crystal & case & method & remark & result \\
\hline
cubic GaSb & Ga on the Sb site (GaSb), spin-polarized, total moment 1 μB at charge state -1 and 0 μB at charge state -2 & HSE06 & depends on the cell's size; such energies were too low in their lab check & vertical emission energy if radiative (electron capture at charge -1) 0.45 eV; vertical photoionization energy (hole release from charge -1) 0.32 eV \\
dissociation of adsorbed NiCl₂ into adsorbed NiCl and adsorbed Cl on the Si-terminated (111) surface of NiSi₂ precovered with 8.7 Cl per nm² & slab area 1.15 × 10⁻¹⁴ cm² per cell & RPBE//rev-vdW-DF2 & the surface itself rearranges; the saddle has no imaginary mode on a rigid slab; the reactant is unbound in this method, so this means little & activation barrier from the adsorbed reactant 0.52 eV \\